Simulation summary

HSE06+SOC run on cinnabar (mercury sulfide) in P3221, no. 154, n-type carriers finished: Seebeck coefficient S at T = 600 K and doping concentration 1e+18 cm⁻³ = -495 μV/K, Seebeck coefficient S at T = 600 K and doping concentration 1e+19 cm⁻³ = -298 μV/K, Seebeck coefficient S at T = 600 K and doping concentration 1e+20 cm⁻³ = -122 μV/K